Computed values

## cubic LiNbRu2 (space group Fm-3m)
r2SCAN results
incompressibility: 193 GPa

## Th2TaOs5B2O2 (space group I4/mmm)
r2SCAN results
incompressibility: 212 GPa

## tetragonal V4SiO10 (space group P4_2/m)
r²SCAN+U results
incompressibility: 271 GPa

## TaAs2 (space group C2/m)
r2SCAN results
incompressibility: 144 GPa

## CaFe15As32 (space group C2/m)
r2SCAN results
incompressibility: 97 GPa

## NiAl2TiO6 (space group R3)
r2SCAN results
incompressibility: 233 GPa

## orthorhombic MnAuGe (space group Cmcm)
r2SCAN results
incompressibility: 92 GPa

## Ti3MnFe2N (space group Fd-3m)
PBEsol results
incompressibility: 227 GPa

## CuFe2O2F4 (space group P42/mnm)
r²SCAN+rVV10 results
incompressibility: 155 GPa

## trigonal PtRh3Te8 (space group P-3m1)
r2SCAN results
incompressibility: 50 GPa

## Sb2Se2S (space group R-3m)
r²SCAN+rVV10 results
incompressibility: 36 GPa

## rhombohedral Mn2FeReO6 (space group R3)
r²SCAN+U results
incompressibility: 160 GPa

## monoclinic CaPbBi2O8 (space group P2)
r2SCAN results
incompressibility: 110 GPa

## triclinic Ca9Nb7O24 (space group P-1)
r2SCAN results
incompressibility: 164 GPa

## cubic MnRu3 (space group Pm-3m)
r2SCAN results
incompressibility: 219 GPa

## triclinic Be2Sb2O7 (space group P-1)
r2SCAN results
incompressibility: 166 GPa